[harmonic transition-state theory on rev-vdW-DF2] cyclo[CCH(O)CH2CH2CCHCH2CH2](ads) + O(ads) → cyclo[CCH(O)CH2CH2CCHCH2CH](ads) + OH(ads) on Rh(111) (remark: this method missed its lab check on barriers; only an estimate, as no saddle converged): log10 of the forward rate constant in s⁻¹ (200 °C, per site at unit coverages) = 3.2, log10 of the forward rate constant in s⁻¹ (300 °C, per site at unit coverages) = 5.0, log10 of the forward rate constant in s⁻¹ (400 °C, per site at unit coverages) = 6.3, log10 of the backward rate constant in s⁻¹ (300 °C, per site at unit coverages) = 3.3
[RPBE//r²SCAN+rVV10] In2O3(s) (space group Ia-3), etch reaction 1/2 In2O3(s) + 3 CF3COOH(g) → In(CF3COO)3(g) + 1.5 H2O(g) (remark: only r2SCAN+rVV10 has a lab check's verdict): overall reaction energy per atom removed = -0.27 eV
[HSE06 on r²SCAN geometries] amorphous InGaZnO4 quenched at 270 K/ps, O atom (bonded to 2 In and 1 Ga; 2.74 Å from the defect) at an O vacancy holding one H (charge -1; as H on metal; the missing O was bonded to 2 In and 1 Ga; nearest metals In at 1.8 Å, Ga at 2.1 Å, In at 2.4 Å, In at 3.5 Å and Ga at 3.5 Å) (remark: such values missed their lab check; a learned potential made the glass; it may ionize in a larger cell; metals trap two of the electrons, and in HSE06 such forms are almost never as stable as charge +1): quadrupole coupling C_Q of ¹⁷O = 3.47 MHz
[transition-state theory on rev-vdW-DF2//r²SCAN+rVV10] bare Mo(110), reaction Mo(PhEt)2 → Mo(PhEt)* + PhEt* (Mo(PhEt)2 = bis(ethylbenzene)molybdenum) at a full inhibitor layer of butanethiol (bound by BuSH → C4H9S* + ½ H2; 5.9 per nm²), 1.54 nm² cell, gas at 10 Pa (remark: not checked against measurements; a structure isn't fully relaxed; a surface atom is drawn up, over an unknown barrier; from a constrained structure, not a true saddle; the final products' energy is unknown; the top may be a constrained point on the way into the layer; with estimated vibrations): log10 of the net rate per site in s⁻¹, ignoring competing reactions (150 °C) = -105.5, log10 of the net rate per site in s⁻¹, ignoring competing reactions (250 °C) = -85.8, log10 of the net rate per site in s⁻¹, ignoring competing reactions (350 °C) = -72.3
[HISS] one added water molecule (whole or as two hydroxyls) in amorphous In-Ga oxide (In:Ga = 3:1), at a site beside a void where it rests at charge 0 as two hydroxyls, with O bonded to In at 2.15 Å, In at 2.24 Å, In at 2.39 Å, and O bonded to In at 2.24 Å, In at 2.27 Å (remark: a learned potential made the glass; not checked against measurements, and a related check on crystals missed; one site in one model): energy as two hydroxyls less that as the whole molecule = -0.16 eV
[rev-vdW-DF2] β-phase Si3N4 (0001) surface with areal densities of 6.0 NH2/nm² and 6.0 NH/nm², band of the antisymmetric Si-C stretch of CH3 bonded to Si (mixed with the rock of CH3 bonded to Si; one mode per cell) at the reacting site after the step N-H* + SiMe3Cl → N-SiMe3* + HCl, slab model with a cell area of 1.5 nm² (remark: such values missed their lab check in r2SCAN+rVV10; the product may have lower forms): harmonic wavenumber = 665 cm-1
[r²SCAN on PBEsol geometries] TaC (space group Fm-3m), randomly placed Ta vacancies, 2.9 per 100 lattice sites, or 6% of the Ta sites: rough share of the projected density of states at the Fermi level (on Ta) = 81 %, rough share of the projected density of states at the Fermi level (on C) = 19 %
[HSE06 ΔSCF] HfO2/SiO2 on (001) Si0.75Ge0.25 coherently strained to silicon, O atom (bonded to 3 Hf at 1.97 to 2.27 Å; 3.6 Å into the amorphous HfO2 from the SiO2/HfO2 interface nearest the channel's lower face) in a stack (remark: atoms' shifts narrowly missed their lab check; one small model of the interface; the alloy is an ordered stand-in; includes this model's interface dipole): core-level O 1s binding-energy shift (relative to the mean line inside the amorphous SiO2 on the channel's upper face) = -1.33 eV
[HSE06-D3(BJ)//r²SCAN+rVV10] amorphous HfO2 with 6.7 OH per 100 Å² of surface, hexafluoroacetylacetone (enol) adsorbed, 1.19 nm² periodic slab model (remark: not checked against measurements; one patch of a glass that a learned potential made): molecular adsorption energy (negative if bound) = -1.10 eV
[transition-state theory on rev-vdW-DF2//r²SCAN+rVV10] bare W(110), methoxo(methyl)bis(methylcyclopentadienyl)hafnium adsorbed on a full inhibitor layer of butanethiol (bound by BuSH → C4H9* + S* + ½ H2; 2.7 per nm²), less one molecule per cell,, 1.48 nm² cell, gas at 10 Pa (remark: not checked against measurements; with estimated vibrations): log10 of the equilibrium fractional coverage by the intact molecule, ignoring reactions (250 °C) = -6.5
[ωB97M-V/SMD//B3LYP-D4 with 12 explicit outer waters] aqueous [Ga(C2H6O2)(H2O)4]³⁺, octahedral, singlet, ligand bound by 2 alcohol OH, protonated at coordinated alcohol O ×2; ligand, in any protonation state: ethylene glycol: total intrinsic atomic orbital charge on the outer waters = 0.95 e
[optB88-vdW//r²SCAN+rVV10] amorphous Al2O3 with 7.2 OH per 100 Å² of surface, inhibitor layer of N,N-dimethylaniline (bound by PhNMe2 → PhNMe2*), 1.11 nm² periodic slab model (remark: r2SCAN+rVV10 missed its lab check on layers' densities and losses; another form might fill its gaps; one patch of a glass that a learned potential made; the slab has a lower form; this layer may not form): reaction energy per added molecule (from 0 to 0.9 per nm²) = -1.54 eV
[optB88-vdW//rev-vdW-DF2] MoBr4 adsorbed on Si-terminated Mo3Si(110) (remark: the same calculation in rev-vdW-DF2 missed its lab check on binding energies): harmonic free energy of adsorption at 10 Pa (200 °C) = -2.03 eV, harmonic free energy of adsorption at 10 Pa (300 °C) = -1.73 eV, harmonic free energy of adsorption at 10 Pa (400 °C) = -1.44 eV
[DFT-LDA] polar Pca2₁ ZrO2 with cation-site fractions of 6.25% La and 6.25% Ta, 0 GPa, Zr28La2Ta2O64 quasirandom supercell, single configuration, single domain, 1-axis on the long axis, 3-axis on the polarization vector as defined from cubic fluorite (remark: not checked against measurements): elastic constant C11 = 375 GPa, elastic constant C22 = 384 GPa, elastic constant C33 = 352 GPa, elastic constant C23 = 135 GPa, elastic constant C13 = 125 GPa, elastic constant C12 = 160 GPa
[ωB97M(2)//PBE0-D3(BJ)] gas-phase reaction SeCl2 + H2O → SeCl(OH) + HCl (remark: not checked against measurements): reaction enthalpy at 298 K = 30.8 kJ/mol
[r²SCAN ΔSCF] alpha-quartz silicon dioxide, interstitial Si, charge +4, atom: Si with 4 O at 1.56 to 1.75 Å and 1 Si at 2.62 Å, part of the defect (remark: such values missed their lab check; the frozen core may make Si's shifts 10 to 20% too large): final-state (screening) part of the Si 2p shift (relative to the perfect crystal) = -0.12 eV
[DFT (r2SCAN)] gallium zinc oxide (amorphous, 1 Ga per 5 Zn), Zn atom (bonded to 4 O; 2.64 Å from the defect) at interstitial H (charge -1; as a hydroxyl; nearest metals Zn at 2.4 Å, Zn at 2.4 Å, Zn at 2.6 Å, Zn at 2.6 Å and Zn at 2.7 Å) (remark: not checked against measurements; a learned potential made the glass; metals trap two of the electrons, and in HSE06 such forms are almost never as stable as charge +1; includes a lasting rearrangement of the glass; without the cell's charged background, about 0.2 eV higher per unit of positive charge; with the core hole its sign may differ): initial-state Zn 1s binding-energy shift (relative to its element's mean in the defect-free film) = -0.02 eV, initial-state Zn 1s binding-energy shift (relative to the same atom without the defect) = -0.29 eV
[ωB97M-V/SMD//B3LYP-D4 with no outer waters] Ni(OH)4²⁻ ion in water solution, distorted tetrahedral, triplet: lowest Wiberg bond order from Ni to hydroxide = 0.25, highest Wiberg bond order from Ni to hydroxide = 0.29
[ωB97M-V//r²SCAN+rVV10] amorphous AlOF, reaction Al* + 3 F* + 2 C2H6(g) → Al vacancy + AlF(C2H5)2(g) + 2 HF(g) at a top Al atom (originally bonded to 4 F and 2 O), 1.39 nm² cell of a rebuilt version of the surface (remark: r2SCAN+rVV10 missed its lab check on which materials etch; one site of one small amorphous model): overall reaction energy per atom removed = 9.28 eV
[rev-vdW-DF2] elementary step N(CH3)3* + * → CH3N(CH2)CH3* + H* on Al3Ti(110) with Al termination (remark: not checked against measurements): reaction energy (each species adsorbed separately) = 0.29 eV
[CCSD(T)//ωB97X-D3(BJ)] gas-phase ligand exchange between Si(CH3)3(N(CH3)2) and SiH2Cl2 to give SiCl(CH3)2(N(CH3)2) and SiH2ClCH3 (remark: not checked against measurements): reaction enthalpy at 298 K = -34.0 kJ/mol
[hybrid DFT (HSE06)] ordered Hf0.5Zr0.5O2 (space group P2_1), Zr-site C, alloy with an ordered atomic arrangement (remark: a charge may not be stable; the host's gap may be too narrow): transition level above valence band (-2/-3) = 5.06 eV, transition level below conduction band (-2/-3) = 0.69 eV
[rev-vdW-DF2] 4-atom Rh cluster on a single sheet of h-BN, lowest-lying isomer found, unreacted with the support (remark: the same calculation in r2SCAN+rVV10 missed its lab check): binding energy per atom against isolated adatoms (positive if bound) = 1.87 eV, energy to detach one atom as an isolated adatom = 3.30 eV, energy per atom relative to the bulk metal = 2.89 eV, binding energy per atom against free atoms (positive if bound) = 3.22 eV, energy to split into adsorbed clusters of 2 and 2 atoms = 3.78 eV
[PBE0-D3(BJ)//ωB97X-D3(BJ)] fragmentation of an isolated Ir(SiH3)(CO)4 molecule into Ir(CO)4⁻ and SiH3 upon electron attachment (remark: not checked against measurements): thermochemical threshold energy at 0 K = -0.09 eV
[optB88-vdW//rev-vdW-DF2] the reaction CHCH2OH* → CCH2OH* + H* on Ru(0001) (remark: not checked against measurements): reaction energy (each species adsorbed separately) = -0.44 eV
[ωB97X-D3(BJ)] gaseous InMe(acac)⁺, singlet, cation of: (acetylacetonato)(methyl)indium: Hirshfeld charge on the In atom = 0.90 e, Hirshfeld charge on the methyl ligand = 0.04 e, Hirshfeld charge on the acetylacetonato ligand = 0.07 e
[transition-state theory with Eckart tunneling on r²SCAN-D4//ωB97X-D3(BJ)] bimolecular gas-phase insertion step SiF2 + PtCl2(CO)2 → Pt(SiClF2)Cl(CO)2 (remark: the same calculation in ωB97M-V missed its lab check on rates; a lower saddle may exist; overstated, as the saddle lies below the reactants; may be far slower at low pressure): log10 of the rate constant in cm³ molecule⁻¹ s⁻¹ (100 °C, high-pressure limit) = -11.0, log10 of the rate constant in cm³ molecule⁻¹ s⁻¹ (200 °C, high-pressure limit) = -11.8, log10 of the rate constant in cm³ molecule⁻¹ s⁻¹ (300 °C, high-pressure limit) = -12.2, log10 of the rate constant in cm³ molecule⁻¹ s⁻¹ (400 °C, high-pressure limit) = -12.5
[r²SCAN+rVV10 + SOC] intralayer Sn interstitial in free-standing monolayer 1T-SnSe2 (remark: a shallow level, mostly set by the cell's size; depends on the cell's size; the same atoms are lower as another defect; such values missed their lab check): transition level above valence band (+2/+1) = 0.18 eV, transition level below conduction band (+2/+1) = 0.90 eV, transition level relative to the vacuum level (+2/+1) = -6.11 eV
[ωB97M-V//ωB97X-D3(BJ)] loss of CO from W(CO)4(PF3) to give W(CO)3(PF3) in the gas phase (remark: not checked against measurements): bond dissociation energy at 0 K = 1.86 eV
[RPBE//rev-vdW-DF2] Ir(EtCp)(CO)2 adsorbed on Ir(111) (remark: the same calculation in rev-vdW-DF2 missed its lab check on binding energies): harmonic free energy of adsorption at 10 Pa (200 °C) = 0.39 eV, harmonic free energy of adsorption at 10 Pa (300 °C) = 0.71 eV, harmonic free energy of adsorption at 10 Pa (400 °C) = 1.02 eV
[PBE0-D3(BJ)/SMD//B3LYP-D4 with no outer waters] aqueous half-reaction [MoF3(OH)(H2O)2] + H⁺ + e⁻ ⇌ [MoF3(H2O)3] (remark: the same calculation in ωB97M-V/SMD missed its lab check; the method's mean absolute error on like measurements is 0.38 V): standard reduction potential vs SHE = -0.14 V
[LAK + a wind-force scattering model] Al3Hf (space group I4/mmm), migration of a lattice Al atom into a neighboring V_Al site, Al(2b) → Al(4d) jump, d = 2.96 Å, fractional displacement (0, -0.5, 0.25), D0_22 structure (remark: the same calculation in r2SCAN missed its lab check; the scattering model may not suit this case; its sign is often wrong in transition metals): electron-wind coefficient K, the wind's effective charge times the resistivity (negative if pushed along the electron flow) (current along the jump) = -289 μΩ cm